At the HISS level, Ag$_\text{Si}$ in low quartz (SiO$_2$) (overall spin moment 1 μB when the defect charge is -2, 0 μB when it is -3, metastable arrangement when it is -3) (remark: an unsure charge correction; one vibration describes it poorly; such values missed their lab check) shows a S (q = -2, from the q = -3 geometry) of 78, an effective mode energy in charge state -2, one-dimensional -2/-3 configuration coordinate of 22 meV, a S (q = -3, from the q = -2 geometry) of 41 and an effective mode energy in charge state -3, one-dimensional -2/-3 configuration coordinate of 32 meV.

At the r²SCAN on HSE06 geometries level, the La$_\text{Hf}$–Li$_\text{i}$ center in monoclinic HfO$_2$ (charge +1, spin 1/2, about C1 symmetry, nucleus: Hf with 7 O at 2.01 to 2.21 Å, 2.21 Å from the atom with the most spin) shows a spin-up minus spin-down electron count in the atom's Voronoi cell of -0.005 electrons.